Q: What does HSE06 + transition-state theory with r2SCAN prefactors give for interstitial H in amorphous Ga-Zn oxide (Ga:Zn = 1:1) (162-atom sample no. 6) (remark: a learned potential made the glass; the activation energy is too high, to judge by measurements)?
A: The base-10 logarithm of the defect diffusivity in cm²/s at 100 °C in the +1 charge state is -17.8, the base-10 logarithm of the defect diffusivity in cm²/s at 200 °C in the +1 charge state is -14.5, the base-10 logarithm of the defect diffusivity in cm²/s at 300 °C in the +1 charge state is -12.3 and the base-10 logarithm of the defect diffusivity in cm²/s at 400 °C in the +1 charge state is -10.8.

Task: estimate the TASK on r2SCAN geometries result for the F-43m SiGe host with tin incorporated at 1.56% of the germanium lattice positions (3.7×10²⁰ cm⁻³) (periodically doped ordered alloy, neutral impurities, r2SCAN cell parameters from before doping, excluding SOC) (remark: not checked against measurements).
Answer: no. of free carriers per dopant (host conduction or valence band) 0.00

Q: What does HSE06 on r2SCAN+rVV10 geometries give for brookite TiO2:Lu (2 Lu_Ti + 1 V_O per 8 f.u.) (energetically most favorable arrangement found, stress-free cell (P-1)) (remark: not checked against measurements; the brookite cell is partly reconstructed; the brookite cell's phonons weren't tested; 4f levels left out)?
A: The calculated band gap is 4.24 eV.

Q: What does PBEsol + non-self-consistent spin-orbit coupling on rescaled r2SCAN geometries give for a self-supporting film (orientation (001), thickness 1.77 nm) of NbAs (niobium arsenide) (I41md) (thickness: 12 atomic layers, termination: asymmetric (Nb on top), top-side adsorbate: ordered F at 8.3 atoms/nm², temperature: 300 K, transport axis: in-plane <100> with the higher conductance) (remark: not checked against measurements)?
A: The G_ball/W (ΔEF = -0.2 eV) is 10.9 G₀/nm, the G_ball/W (ΔEF = -0.1 eV) is 9.80 G₀/nm, the G_ball/W (ΔEF = +0.1 eV) is 5.63 G₀/nm and the G_ball/W (ΔEF = +0.2 eV) is 4.37 G₀/nm.

Q: What does harmonic transition-state theory on optB88-vdW//rev-vdW-DF2 give for the decomposition of adsorbed SiH2 to adsorbed SiH and adsorbed H on silicon-terminated HfSi(210) (indexed with b < c < a) (remark: the same calculation in rev-vdW-DF2 missed its lab check on barriers)?
A: The log₁₀ of the forward rate constant kf (s⁻¹) at 200 °C is 7.6, the log₁₀ of the forward rate constant kf (s⁻¹) at 300 °C is 8.6, the log₁₀ of the forward rate constant kf (s⁻¹) at 400 °C is 9.3 and the log10 of the backward rate constant in site⁻¹ s⁻¹ at 300 °C and unit coverages is 10.9.

Task: estimate the RPBE//r2SCAN+rVV10 result for the etch step *MoO2 + *O → MoO3(g) (the Mo is an adatom, and takes O from the terrace) on Mo(110) with 0.9 O per nm² on its terrace (1.12 nm² cell) (remark: not checked against measurements; its electronic state is in doubt).
Answer: E_rxn to the isolated products 5.08 eV, reaction energy to the adsorbed products, before desorption 0.86 eV and desorption energy (E_des) of the gas-phase product 4.22 eV

Q: What does RPBE on r2SCAN+rVV10 geometries give for a shorted capacitor of wurtzite GaN (0001) between Ru(0001) electrodes (8 cation planes thick, hcp Ru strained to fit the film, abrupt single-domain model) (remark: not checked against measurements)?
A: The out-of-plane electric field Ez inside the film (negative if antiparallel to P) is 2.9 MV/cm.

Task: estimate the DFT (r2SCAN) result for an O atom (bonded to 2 Ga and 1 Zn; 2.98 Å from the defect) at an O vacancy holding two H (charge +2; as one H on metal and a hydroxyl; the missing O was bonded to 3 Ga; nearest metals Ga at 1.6 Å, Ga at 2.0 Å, Ga at 2.7 Å, Ga at 3.4 Å and Ga at 3.4 Å) in Ga-Zn-O in the amorphous phase (Ga:Zn at. ratio 2:1) (remark: such values missed their lab check; a learned potential made the glass; includes a lasting rearrangement of the glass).
Answer: NQCC C_Q for ¹⁷O 6.31 MHz and quadrupolar asymmetry 0.12

Q: What does r2SCAN+rVV10//rev-vdW-DF2 give for surface decomposition of AlCl2F* to AlCl2* + F* on the Al termination of Al3Ta(110) (remark: the same calculation in rev-vdW-DF2 missed its lab check; the top lies below the separated reactants or products)?
A: The activation energy from the adsorbed reactant is 0.79 eV and the ETS − E(gas-phase reactant) is -1.80 eV.

Q: What does RPBE on r2SCAN geometries give for Mo on Ti's site in Ti2AlN (P63/mmc) (remark: not checked against measurements)?
A: The solution energy of Mo relative to bulk Mo and bulk Ti is 1.52 eV.

Task: estimate the DFT (r2SCAN) result for a complex of a N interstitial and interstitial C in 4H-silicon carbide (P63mc) (4H polytype, charge +1, Cs symmetry, local vibrational mode: the 4th highest of 5, mainly a stretch of Si-C) (remark: may lie within the host's longitudinal optical band).
Answer: ¹²C→¹³C isotope shift of the harmonic frequency for the defect's C atom -6.6 1/cm

Task: estimate the ωB97M-V//r2SCAN+rVV10 result for the ligand transfer F* + TiCl4 → Cl* + TiFCl3, which hands Cl to a top Sn atom (originally bonded to 6 F) on SnF4 (001) surface (surface area of 1.65 nm² per cell) (remark: not checked against measurements).
Answer: E_ads of the reactant prior to reaction (more negative = stronger binding) -0.45 eV, ΔE (separated reactants → separated products) -0.60 eV, reaction energy before product desorption, relative to the separated reactants -1.16 eV and desorption energy (E_des) of the gas-phase product 0.56 eV

Q: What does r2SCAN+rVV10 give for zinc-blende-type GaN alloyed with Hf, with cation-site fractions of 18.8% Hf and 6.25% compensating vacancies (0 GPa, Ga36Hf9N48 quasirandom supercell, single configuration) (remark: not checked against measurements)?
A: The unit-cell parameter a is 4.564 angstrom.

Q: What does scalar-relativistic r2SCAN give for an isolated pair of neutral Rb and Rh atoms (lowest electronic state found, relative to the separate atoms) (remark: not checked against measurements)?
A: The E_int at R = 0.7 Å is 815.8 eV, the E_int at R = 0.8 Å is 502.3 eV, the E_int at R = 0.9 Å is 306.9 eV, the E_int at R = 1 Å is 187.2 eV, the E_int at R = 1.1 Å is 115.5 eV and the E_int at R = 1.2 Å is 71.92 eV.

Q: What does hybrid DFT (HSE06) give for a complex of a H interstitial and Al-site Ge in alpha-alumina (charge +1, spin 1/2, about C1 symmetry, nucleus: H with 1 O at 0.99 Å, part of the defect, 3.37 Å from the atom with the most spin) (remark: this charge is never the stable one)?
A: The weakest principal component of the ¹H hyperfine interaction is 36.1 MHz, the middle principal ¹H HFC value by magnitude is 37.0 MHz and the strongest principal component of the ¹H hyperfine interaction is 43.9 MHz.

Q: What does TASK on r2SCAN geometries give for 3C-SiC:In (F-43m, 1.56% of C sites, [In] = 7.6×10²⁰ cm⁻³) (regularly spaced neutral dopants, constrained to the pristine r2SCAN cell, no SO coupling) (remark: not checked against measurements)?
A: The band velocity relative to the undoped band's (corrected for the array's band folding, valence band, at the level that one hole per dopant would reach) is 0.87, the Bloch spectral weight retained by the unfolded valence band at the level corresponding to one hole per dopant is 81 %, the share of the band on In (valence band, at the level that one hole per dopant would reach) is 0.6 % and the share of the band on the replaced atom before doping (valence band, at the level that one hole per dopant would reach) is 1.1 %.